{"formula": "ScRuIn3", "sg": "Pm-3m", "xc": "r2SCAN", "scandium 3d occupation number per atom": 2.0, "scandium 3d band centre (filled states only, Fermi level at zero) [eV]": -2.01, "ruthenium 4d occupation number per atom": 7.6, "ruthenium 4d band centre (filled states only, Fermi level at zero) [eV]": -1.89, "indium 5s occupation number per atom": 1.0, "indium 5s band centre (filled states only, Fermi level at zero) [eV]": -6.22}
{"formula": "NaGeBr3", "sg": "R3c", "xc": "r2SCAN+rVV10", "germanium 4s occupation number per atom": 1.9, "centre of gravity of the occupied Ge 4s states with respect to the top of the valence band [eV]": -6.66, "germanium 4p occupation number per atom": 1.7, "bromine 4p occupation number per atom": 5.4, "centre of gravity of the occupied Br 4p states with respect to the top of the valence band [eV]": -2.80}
{"formula": "In3Ag2Hf3", "sg": "Immm", "xc": "r2SCAN", "hafnium 5d occupation number per atom": 3.1, "hafnium 5d band centre (filled states only, Fermi level at zero) [eV]": -1.91, "silver 4d occupation number per atom": 9.7, "silver 4d band centre (filled states only, Fermi level at zero) [eV]": -5.64, "indium 5s occupation number per atom": 1.1, "indium 5s band centre (filled states only, Fermi level at zero) [eV]": -6.43}
{"formula": "Cs2SbF5", "sg": "Cmcm", "xc": "r2SCAN", "fluorine 2p occupation number per atom": 5.7, "centre of gravity of the occupied F 2p states with respect to the top of the valence band [eV]": -3.09}
{"formula": "Ga2AgRhSc4", "sg": "R-3m", "xc": "r2SCAN", "scandium 3d occupation number per atom": 1.8, "scandium 3d band centre (filled states only, Fermi level at zero) [eV]": -2.00, "rhodium 4d occupation number per atom": 8.4, "rhodium 4d band centre (filled states only, Fermi level at zero) [eV]": -2.73, "silver 4d occupation number per atom": 9.7, "silver 4d band centre (filled states only, Fermi level at zero) [eV]": -5.35}
{"formula": "Sn3Zn3Ba", "sg": "R-3m", "xc": "r2SCAN", "tin 5p occupation number per atom": 3.2, "tin 5p band centre (filled states only, Fermi level at zero) [eV]": -2.27}
{"formula": "C7H9NO6S", "sg": "P-1", "xc": "r2SCAN+rVV10", "carbon 2p occupation number per atom": 2.7, "centre of gravity of the occupied C 2p states with respect to the top of the valence band [eV]": -4.36, "hydrogen 1s occupation number per atom": 0.5, "centre of gravity of the occupied H 1s states with respect to the top of the valence band [eV]": -6.35, "oxygen 2p occupation number per atom": 4.8, "centre of gravity of the occupied O 2p states with respect to the top of the valence band [eV]": -3.24}
{"formula": "NiNbP8", "sg": "P-31c", "xc": "r2SCAN", "niobium 4d occupation number per atom": 4.4, "niobium 4d band centre (filled states only, Fermi level at zero) [eV]": -2.73, "nickel 3d occupation number per atom": 8.7, "nickel 3d band centre (filled states only, Fermi level at zero) [eV]": -3.17, "phosphorus 3p occupation number per atom": 3.4, "phosphorus 3p band centre (filled states only, Fermi level at zero) [eV]": -4.78}
{"formula": "germanium triphosphide", "sg": "Pmm2", "xc": "r2SCAN", "germanium 4s occupation number per atom": 1.5, "germanium 4s band centre (filled states only, Fermi level at zero) [eV]": -8.52, "germanium 4p occupation number per atom": 2.4, "germanium 4p band centre (filled states only, Fermi level at zero) [eV]": -4.98, "phosphorus 3p occupation number per atom": 3.3, "phosphorus 3p band centre (filled states only, Fermi level at zero) [eV]": -4.73}
{"formula": "GaRuVTa", "sg": "F-43m", "xc": "r2SCAN", "tantalum 5d occupation number per atom": 3.9, "tantalum 5d band centre (filled states only, Fermi level at zero) [eV]": -3.04, "vanadium 3d occupation number per atom": 3.9, "vanadium 3d band centre (filled states only, Fermi level at zero) [eV]": -2.08, "ruthenium 4d occupation number per atom": 7.3, "ruthenium 4d band centre (filled states only, Fermi level at zero) [eV]": -3.07}
{"formula": "Rh4Ti3Si", "sg": "Pmma", "xc": "r2SCAN", "titanium 3d occupation number per atom": 2.8, "titanium 3d band centre (filled states only, Fermi level at zero) [eV]": -2.72, "rhodium 4d occupation number per atom": 8.3, "rhodium 4d band centre (filled states only, Fermi level at zero) [eV]": -3.44, "silicon 3p occupation number per atom": 3.0, "silicon 3p band centre (filled states only, Fermi level at zero) [eV]": -4.47}
{"formula": "SnAg6Sb", "sg": "Pmm2", "xc": "r2SCAN", "silver 4d occupation number per atom": 9.9, "silver 4d band centre (filled states only, Fermi level at zero) [eV]": -5.08, "tin 5s occupation number per atom": 1.7, "tin 5s band centre (filled states only, Fermi level at zero) [eV]": -7.57, "tin 5p occupation number per atom": 3.3, "tin 5p band centre (filled states only, Fermi level at zero) [eV]": -3.26}
{"formula": "In3AuO6", "sg": "P-1", "xc": "r2SCAN", "gold 5d occupation number per atom": 8.8, "centre of gravity of the occupied Au 5d states with respect to the top of the valence band [eV]": -3.75, "indium 5s occupation number per atom": 0.6, "centre of gravity of the occupied In 5s states with respect to the top of the valence band [eV]": -4.89, "indium 5p occupation number per atom": 0.7, "centre of gravity of the occupied In 5p states with respect to the top of the valence band [eV]": -3.23}
{"formula": "ScPt2Sn2", "sg": "P21/m", "xc": "r2SCAN", "tin 5p occupation number per atom": 2.7, "tin 5p band centre (filled states only, Fermi level at zero) [eV]": -3.69}
{"formula": "GaPt7Ca2P3", "sg": "I-4m2", "xc": "r2SCAN", "phosphorus 3p occupation number per atom": 3.9, "phosphorus 3p band centre (filled states only, Fermi level at zero) [eV]": -5.02}
{"formula": "Ca3Mn2Ir2O12", "sg": "P1", "xc": "r2SCAN+U", "manganese 3d occupation number per atom": 4.8, "manganese 3d band centre (filled states only, Fermi level at zero) [eV]": -4.60, "iridium 5d occupation number per atom": 6.2, "iridium 5d band centre (filled states only, Fermi level at zero) [eV]": -5.03, "oxygen 2p occupation number per atom": 5.0, "oxygen 2p band centre (filled states only, Fermi level at zero) [eV]": -3.74}
{"formula": "Cr3KTe3", "sg": "P6_3/m", "xc": "r2SCAN", "potassium 3p occupation number per atom": 6.0, "centre of gravity of the occupied K 3p states with respect to the top of the valence band [eV]": -14.48, "chromium 3d occupation number per atom": 5.0, "centre of gravity of the occupied Cr 3d states with respect to the top of the valence band [eV]": -1.60, "tellurium 5s occupation number per atom": 1.8, "centre of gravity of the occupied Te 5s states with respect to the top of the valence band [eV]": -11.14}
{"formula": "Ga5MnSc", "sg": "P4/mmm", "xc": "r2SCAN", "gallium 4p occupation number per atom": 2.1, "gallium 4p band centre (filled states only, Fermi level at zero) [eV]": -3.73}
{"formula": "AlMgSc2", "sg": "P4/mmm", "xc": "r2SCAN", "scandium 3d occupation number per atom": 2.0, "scandium 3d band centre (filled states only, Fermi level at zero) [eV]": -1.25, "aluminum 3p occupation number per atom": 2.8, "aluminum 3p band centre (filled states only, Fermi level at zero) [eV]": -2.09}
{"formula": "FeAg2F6", "sg": "C2/m", "xc": "r2SCAN+U", "silver 4d occupation number per atom": 9.6, "silver 4d band centre (filled states only, Fermi level at zero) [eV]": -1.95, "iron 3d occupation number per atom": 5.5, "iron 3d band centre (filled states only, Fermi level at zero) [eV]": -6.45, "fluorine 2p occupation number per atom": 5.7, "fluorine 2p band centre (filled states only, Fermi level at zero) [eV]": -3.84}
{"formula": "K6Hg3F14", "sg": "P3", "xc": "r2SCAN", "potassium 3p occupation number per atom": 6.0, "centre of gravity of the occupied K 3p states with respect to the top of the valence band [eV]": -9.96, "mercury 5d occupation number per atom": 9.7, "centre of gravity of the occupied Hg 5d states with respect to the top of the valence band [eV]": -4.27, "fluorine 2p occupation number per atom": 5.7, "centre of gravity of the occupied F 2p states with respect to the top of the valence band [eV]": -1.69}
{"formula": "Ba2AuIn3Ga4", "sg": "P-4m2", "xc": "r2SCAN", "indium 5p occupation number per atom": 2.3, "indium 5p band centre (filled states only, Fermi level at zero) [eV]": -3.16, "gallium 4s occupation number per atom": 1.2, "gallium 4s band centre (filled states only, Fermi level at zero) [eV]": -6.19, "gallium 4p occupation number per atom": 2.3, "gallium 4p band centre (filled states only, Fermi level at zero) [eV]": -2.80}
{"formula": "Ag2LaF6", "sg": "C2/m", "xc": "r2SCAN", "silver 4d occupation number per atom": 9.6, "silver 4d band centre (filled states only, Fermi level at zero) [eV]": -2.31, "lanthanum 5d occupation number per atom": 0.8, "lanthanum 5d band centre (filled states only, Fermi level at zero) [eV]": -4.23, "lanthanum 4f occupation number per atom": 0.2, "lanthanum 4f band centre (filled states only, Fermi level at zero) [eV]": -3.50}
{"formula": "PtMg3N", "sg": "Pm-3m", "xc": "r2SCAN", "platinum 5d occupation number per atom": 9.6, "platinum 5d band centre (filled states only, Fermi level at zero) [eV]": -2.84, "nitrogen 2p occupation number per atom": 5.0, "nitrogen 2p band centre (filled states only, Fermi level at zero) [eV]": -3.73}